Simulation summary

Crystal; Case; Functional; Remark; Result
gas-phase reaction AlMe2(hmds) → AlMe2 + hmds; hmds: bis(trimethylsilyl)amido; r2SCAN-D4//PBE0-D3(BJ); not checked against measurements; BDE at 298 K 444.6 kJ/mol
the gas-phase reaction BMe2(NH2) → BMe2 + NH2; -; ωB97M-V//PBE0-D3(BJ); not checked against measurements; "BDE at 298 K 575.2 kJ/mol; ΔGr at 298 K and 1 bar 522 kJ/mol; ΔGr at 500 K and 1 bar 485 kJ/mol; ΔGr at 700 K and 1 bar 448 kJ/mol"
gas-phase reaction Mo(PF3)4 → Mo(PF3)3 + PF3; -; CCSD(T)//PBE0-D3(BJ); -; BDE at 298 K 141.2 kJ/mol
gas-phase reaction SiH2(NHtBu)2 → SiH2(NHtBu) + NHtBu; -; CCSD(T)//PBE0-D3(BJ); not checked against measurements; BDE at 298 K 419.7 kJ/mol
gas-phase reaction SnH3Me → SnH3 + Me; -; PBE0-D3(BJ); -; "BDE at 298 K 280.9 kJ/mol; entropy of reaction at 298 K and 1 bar 151 J/(mol K)"
gas-phase reaction VF4 → VF3 + F; -; PBE0-D3(BJ); -; "BDE at 298 K 440.9 kJ/mol; entropy of reaction at 298 K and 1 bar 139 J/(mol K)"
the gas-phase reaction IrCp(CO)(CNMe) → IrCp(CNMe) + CO; CNMe: methyl isocyanide; ωB97M-V//PBE0-D3(BJ); "not checked against measurements; a ground state's spin is unsure"; "BDE at 298 K 273.3 kJ/mol; ΔGr at 298 K and 1 bar 220 kJ/mol; ΔGr at 500 K and 1 bar 183 kJ/mol; ΔGr at 700 K and 1 bar 147 kJ/mol"
gas-phase reaction GeCl2(OiPr)2 → GeCl2(OiPr) + OiPr; -; r2SCAN-D4//PBE0-D3(BJ); not checked against measurements; BDE at 298 K 339.2 kJ/mol